Simulation summary

Rb2AgPdCl5 [P4/mmm] | DFT-HSE06 | net magnetization: 0.0 μB per atom
Ti2W4Tc [I4/mmm] | DFT-PBEsol | net magnetization: 0.0 μB per atom
Ta2O5 [Cmmm] | r2SCAN+rVV10 | net magnetization: 0.0 μB per atom
KNi3GaS2 [R-3m] | DFT-r2SCAN | net magnetization: 0.0 μB per atom